First-principles data

Calculations on the point defect Ga_C in 4H-silicon carbide (P6_3mc) (4H polytype, C(h) site, neutral charge state, 1 unpaired electron, defect concentration 1×10²⁰ cm⁻³, directionally averaged) with PBEsol (partly with r2SCAN force constants) + T-matrix and Boltzmann transport (remark: the same calculation in r2SCAN missed its lab check; leaves out scattering by the defect's spin or reorientation; rough, as its electronic state depends on the k-points; sensitive to a small gap between the defect's levels) yield a phonon thermal conductivity kph at 300 K for a Casimir length of 20 nm of 21.4 W/mK, a phonon thermal conductivity kph at 300 K for a Casimir length of 100 nm of 39.6 W/mK and a phonon thermal conductivity kph at 300 K for a Casimir length of 1000 nm of 60.9 W/mK.